Formula  Case  Theory  Remark  Core-level C 1s binding energy (from the vacuum level of the adsorbate-free surface, calibrated to one measured line) [eV]
α-cristobalite SiO2(101) surface with 4.9 single silanol groups per nm²  C atom (in C3H9O3Si; bonded to 3 H and O; one of 3 alike) of the adsorbed product of the step O-H* + SiPh(OMe)3 → O-Si(OMe)3* + C6H6, θ = 0.61 nm⁻²  r2SCAN ΔSCF on r2SCAN+rVV10 geometries  its lab check passed, but had no case like this; the product may have lower forms  292.42